Sr3PbTe4 (Pm-3m) was studied in DD-r2SCANH with spin-orbit coupling, where its excess of the least direct gap over the band gap by DD-r2SCANH equals 0.02 eV.

Within r2SCAN, KBaAl4Si4 (P4/mmm) is found to have a volume of 23.5 Å³ per atom.

Within r2SCAN, Al3BC (P63/mmc) is found to have a bulk modulus of 153 GPa.

Within r2SCAN, Sr$_2$BiAlO$_6$ (C2/m) is found to have a volume of 12.5 Å³ per atom.

HfPdGe (Pnma) was studied in r2SCAN, where its density equals 11.81 g/cm³, its energy above competing phases equals -128 meV/atom, its cohesive energy equals 5.64 eV/atom and its states at Fermi level equals 0.05 per eV per atom.

Within r2SCAN, europium fluorobromide (Pnma) (remark: the magnetic order is undecided) is found to have a magnetic moment of 2.33 μB per atom.

Within r2SCAN, MgNiSn (F$\bar{4}$3m) is found to have a volume of 18.6 Å³ per atom.

Within an independent-particle absorption spectrum (r2SCAN, shifted to G0W0's gap), Cs2NaInH6 (R-3m) (gap: G0W0, wavelength: 589, thickness: 500) is found to have a computed height of the onset of absorption above the band gap of 1.32 eV, a refractive index at 589 nm of 1.82 and a birefringence at 589 nm of 0.003.